Computed values

Compound  Symmetry  System  Theory  Result  experiment
PbCdS2O6  Pm  (001) plane strained biaxially by -0.75%  PBEsol  lattice constant a 4.330 Å; lattice constant b 5.197 Å; c lattice constant 6.241 Å; D_calc 5.973 g/cm³; mean nearest-neighbor separation 1.733 Å; minimum distance from O to its nearest neighbors 1.535 Å  -
TaNb4N5  C2/m  -  PBEsol  lattice constant a 10.33 Å; lattice constant b 3.057 Å; c lattice constant 7.634 Å; D_calc 9.816 g/cm³; mean nearest-neighbor separation 2.154 Å; interaxial angle β in the conventional cell 119.1 °  -
HfSiO4  R-3m  (0001) plane strained biaxially by -1.5%  PBE  lattice constant a 5.756 Å; c lattice constant 28.89 Å; D_calc 3.252 g/cm³; mean nearest-neighbor separation 1.700 Å; minimum distance from O to its nearest neighbors 1.620 Å; maximum distance from O to its first-shell neighbors 1.950 Å  unstrained HfSiO4 (hafnon, I41/amd): density 6.976 g/cm³ (X-ray)
CaPbF4  R-3m  -  PBEsol  lattice constant a 4.011 Å; c lattice constant 19.63 Å; D_calc 5.888 g/cm³; mean nearest-neighbor separation 2.387 Å; minimum distance from Ca to its nearest neighbors 2.324 Å; maximum distance from Ca to its first-shell neighbors 2.423 Å  -
TiCrPt4  P63/mmc  -  PBE  lattice constant a 5.231 Å; c lattice constant 16.90 Å  -
Fe3Au3O8  R32  (0001) plane strained biaxially by -3%  PBE  lattice constant a 7.591 Å; c lattice constant 10.19 Å; D_calc 8.685 g/cm³; mean nearest-neighbor separation 1.900 Å; minimum distance from Fe to its nearest neighbors 1.814 Å; maximum distance from Fe to its first-shell neighbors 1.911 Å  -
HfSnS4  Imma  -  PBEsol  lattice constant a 7.198 Å; lattice constant b 7.297 Å; c lattice constant 10.40 Å; D_calc 5.171 g/cm³; mean nearest-neighbor separation 2.540 Å  -
HfSn3O8  Pmmm  under 6 GPa pressure  PBEsol  lattice constant a 3.520 Å; lattice constant b 5.028 Å; c lattice constant 7.182 Å; D_calc 8.656 g/cm³; mean nearest-neighbor separation 2.166 Å; minimum distance from O to its nearest neighbors 2.165 Å  -